At the HSE06 level, NbIrCo2 (P4/mmm) (+0.8% biaxial strain in the (110) plane) shows a lowest optical phonon at the zone centre (negative if imaginary) of 151.8 cm⁻¹.
At the r²SCAN level, BaZrF6 (Cmme) (+3% biaxial strain in the (001) plane) shows a calculated band gap of 6.96 eV.
According to r²SCAN, CdF2H2O2Sr (Pm) (keeping the CaCdH2O2F2 lattice) (remark: without LO-TO splitting) has a highest zone-center phonon of 3565 cm⁻¹.
According to AM05+SOC, AlFe2Ga3O8 (R-3m) (remark: not the ground state) has a density of states within about 0.4 eV of the Fermi level of 0.438 states/eV per atom, a largest spin moment on one atom of 3.481 μB and a largest orbital moment on one atom, in size of 0.109 μB.